formula	symmetry	system	theory	shortest Ba–O bond length, q = +1 [Å]	magnitude of the Ba displacement from its lattice site for defect charge +1 [Å]	shortest Ba–O bond length, q = -1 [Å]	magnitude of the Ba displacement from its lattice site for defect charge -1 [Å]	shortest Ba–O bond length, q = -3 [Å]	magnitude of the Ba displacement from its lattice site for defect charge -3 [Å]
Aurivillius-phase Ta2Bi2SrO9	Cmc2_1	Ba(Ta)	r²SCAN	2.47	1.18	2.42	1.07	2.40	0.60